First-principles data

With BLYP, we obtain for Ag2B (Immm) (at 4 GPa) an electronic density of states near the Fermi level (within about 0.4 eV) of 0.415 states/eV per atom.

Calculations on GaAlZn2Ag2Se6 (P1) (-4.5% [010] uniaxial strain) with HSE06 yield a unit cell dimension a of 7.149 Å, a cell parameter along the b axis of 6.780 Å, a lattice constant c of 7.270 Å, a calculated density of 5.288 g cm⁻³, an average nearest-neighbour interatomic distance of 2.428 Å and a smallest first-neighbour distance of silver of 2.631 Å.

Calculations on Na3SiH7 (P4/mbm) with HSE06@PBE yield a calculated energy band gap of 3.33 eV.

Calculations on SnZnSSe (P63mc) (biaxially strained by -0.5% in the (0001) plane) with revM11 yield a calculated direct band gap of 5.430 eV.

Calculations on Pb2HgSnTe4 (R3m) with PET-OMAD-S (machine-learned potential) yield a C44 of 5.29 GPa, a Poisson's ratio (Voigt–Reuss–Hill average) of 0.447, a longitudinal wave speed c_L in a polycrystal of 2.413 km s⁻¹, a shear sound speed (polycrystalline) of 0.746 km s⁻¹ and an elastic-constant Debye temperature T_D of 80.44 K.

With LDA, we obtain for MoWZr2S8 (Pmm2) an electronic density of states near the Fermi level (within about 0.4 eV) of 0.577 states/eV per atom.

With PBEsol+DMFT, we obtain for D03 trimanganese silicide (-0.5% [111] uniaxial strain) a max. long-lived d moment (PM state) of 2.218 Bohr magnetons and a largest unscreened (instantaneous) d-shell local moment of 2.694 Bohr magnetons.

Calculations on CoHf6S2 (P-62m) with PBEsol yield a formation energy per atom of -0.77 eV per atom.

With PET-OMat-S (machine-learned potential), we obtain for Sc2Ba2O5 (Pbam) (8 GPa) a volume of 15.0 Å³ per atom.

With r2SCAN+D3(BJ), we obtain for C18H10Cl2O2S2 (P-1) (-2.4% uniaxial strain along [100]) a minimum optical phonon frequency ω_min at the Γ point (imaginary modes negative) of 57.39 cm-1.

With LAK, we obtain for NbTi2N3 (Immm) (biaxially strained by -3% in the (010) plane) an electronic density of states near the Fermi level (within about 0.2 eV) of 0.401 states/eV per atom.

With r2SCAN+D3(BJ), we obtain for ZrMo3S8 (Imm2) a volume of 18.8 Å³ per atom.